[r2SCAN] In2Mg2Se6Zn (P1): conduction-band effective mass = 0.19 m₀
[r2SCAN+D4] Cl6RbSrTl (P312): conduction-band effective mass = 1.03 m₀
[r2SCAN] ordered BaMg1.5Cd0.5Sb2 (C222): conduction-band effective mass = 0.30 m₀
[PBEsol] Al2InN4Y (I-4): conduction-band effective mass = 0.25 m₀
[HSE06] Mg4ZnS4Te (Imm2): conduction-band effective mass = 0.26 m₀
[optB86b-vdW] BaSrCu2S2F2 (P4mm): conduction-band effective mass = 0.33 m₀
[r2SCAN+SOC] BaCaSb2Zn (Cmc2_1) (remark: doubtful: the gap is so narrow that the bands may be inverted): conduction-band effective mass = 0.28 m₀
[PBEsol] ordered Ca2PCl0.5I0.5 (R-3m): conduction-band effective mass = 0.45 m₀
[TASK] ordered GeS0.5Se0.5 (R-3m) (remark: doubtful: the gap is so narrow that the bands may be inverted): conduction-band effective mass = 0.11 m₀
[PBEsol] Ca2OTe (P4/nmm): conduction-band effective mass = 0.33 m₀
[r2SCAN+D3(BJ)] Sc2Se3 (C2/m) (remark: doubtful): conduction-band effective mass = 0.67 m₀
[mBJ] CsNaHgTe2 (I-4m2): conduction-band effective mass = 0.21 m₀